Simulation summary

Formula  Symmetry  System  Functional  Remark  Result  experiment
HfRaO₃  No. 221  temperature: 300  HSE  -  κL along c at 300 K (HSE06, phonon BTE) 12.42 W/m·K  -
ZnCd₂Se₂S  No. 36  -  HSEsol  -  calculated band gap 1.92 eV  -
NaGeTaO₅(110)  No. 15  -  r²SCAN+rVV10  -  specific surface energy 1.20 J/m^2  -
zinc-blende GeC  F-43m  -  HSE  -  highest Γ-point phonon frequency without LO–TO splitting (HSE06) 685 cm^-1; HSE06-calculated scattering efficiency S of the strongest Raman band above 50 cm⁻¹ 311.3 10⁻⁹ per cm and steradian; total Raman scattering efficiency above 50 cm⁻¹ (HSE06, LO modes excluded) 311.3 10⁻⁹ per cm and steradian; area of the most intense Raman band as a percentage of the total spectral area (HSE06) 100 %; ω of the strongest Raman mode in HSE06 685 cm^-1  -
Te₄O₉  No. 147  -  HSE06+D3  -  calculated direct band gap 4.25 eV; calculated band-gap energy (incl. SOC) 3.75 eV; mass density 5.70 g cm⁻³; ΔE vs. competing phases 39 meV per atom  Te4O9 (R-3): density 5.9 g/cm³ (single crystal)
ZnCd₂BeAs₈(113)  No. 21  -  r²SCAN+rVV10  may be polar  specific surface energy 0.72 J/m^2  -
WC-type niobium mononitride  -  -  r²SCAN  -  spectral width of the hyperbolic region 0.00 eV; chroma √(a*² + b*²) 2; CIELAB lightness 72; red–green coordinate a* 0.00; CIE 1976 colour parameter b* -2; flat-surface absorptance averaged over the solar spectrum 57 %  -
AsTe₂  No. 14  temperature: 900, bands: hse06, carriers: electrons, doping: 19  phonons at Γ and the response to a field (r²SCAN+rVV10)  -  low-frequency dielectric constant used as input to AMSET 25.2; ħω_po 9 meV  -
WLu₂O₆  No. 13  temperature: 300  HSE  -  κL along the highest-κL direction (BTE, HSE06, 300 K) 5.20 W/m·K; HSE06-BTE average κ_lat at 300 K with no isotope scattering 4.60 W/m·K; fractional four-phonon scattering rate Γ4/Γ_tot of heat-carrying phonons at 300 K from the HSE06 Boltzmann transport equation (BTE) 4.8 %; κ-weighted median phonon MFP (HSE06, BTE, 300 K) 48.8 nm; a-axis lattice thermal conductivity at 300 K (BTE, HSE06) 4.43 W/m·K; κL along b at 300 K (BTE, HSE06) 5.20 W/m·K  -
Rb2ZrAs2  Ibam  -  r²SCAN+rVV10  -  mass density 3.76 g cm⁻³; ΔE vs. competing phases 9 meV per atom; E_coh 3.59 eV/atom  -
ZnLi₂Te₂  No. 43  carriers: both  HSE06 with spin-orbit coupling where it matters, at 300 K  -  HSE06 electron DOS mass 0.49 mₑ; HSE06 hole DOS mass 0.64 mₑ  -
Mn₅CuLiTe₈  No. 111  wavelength: 633, thickness: 10  r²SCAN, for the best-conducting or the mean polarisation  -  lowest plasmon energy (best-conducting or mean polarization) 1.63 eV  -
Rb3KBa2Cu2  P3m1  -  r²SCAN  -  cell volume per atom 58.4 Å^3/atom  -
antiperovskite tetrairon nitride(310)  -  -  r²SCAN  -  work function φ 4.08 eV  -
Mo₃W₃Cs₂Se₆  No. 174  -  r²SCAN+rVV10  -  formation enthalpy -0.75 eV/atom  -
Zn₃Hg₃Cs₄Ge₂Se₁₂  No. 15  -  r²SCAN  -  modulus of rigidity 12 GPa; elastic modulus 31 GPa  -